First-principles data

[DFT-r2SCAN] orthorhombic Pd1 Si1 (Pnma), (100) face, MnP prototype, axis choice b < a < c, 16.7-Å slab relaxed in a 1×1 surface cell, corrugated cleavage surface whose halves interlock by 0.03 Å, Pd termination on each side, Pd at a depth of 2.04 Å below the outermost atom: outward displacement from the ideal bulk position = -0.12 Å, in-plane displacement from the bulk position = 0.06 Å, net Bader charge = -0.62 e, minimum Pd-Si distance = 2.487 Å
[DFT-PBEsol] cubic Al (Fm-3m), kink in a step parallel to the [011] direction on the (100) facet, kinked (11 -2 1) surface without reconstruction, kink separation 8.5 Å, terraces of width 10.4 Å, 6-coordinate aluminum atom counting bonds up to 3.41 Å: displacement Δz from the ideal bulk site along the outward normal of the vicinal surface = -0.15 Å, average bond length change relative to bulk = -2.7 %
[DFT-r2SCAN] hexagonal C1 Si1 (P6_3mc), (0001) face, wurtzite, slab of 20.2 Å, 1×1 relaxed cell, 1.90 Å spacing between the cut planes, Si termination (C on the reverse face), C atom at a depth of 0.61 Å below the outermost atom (remark: may depend on the slab's thickness): outward displacement from the ideal bulk position = 0.01 Å, in-plane displacement from the bulk position = 0.00 Å, net Bader charge = -2.73 e, minimum C-Si distance = 1.878 Å, magnetic moment on the atom = 0.08 Bohr magnetons
[DFT-PBEsol] cubic Co (Fm-3m), kink in a step parallel to the [011] direction on the (100) facet, kinked (11 -2 1) surface without reconstruction, kink separation 7.3 Å, terraces of width 9.0 Å, 9-coordinate cobalt atom counting bonds up to 2.94 Å: displacement Δz from the ideal bulk site along the outward normal of the vicinal surface = 0.00 Å, average bond length change relative to bulk = -0.6 %, centre of the occupied d band (εd − EF) = -2.10 eV, magnetic moment on the atom = 1.74 Bohr magnetons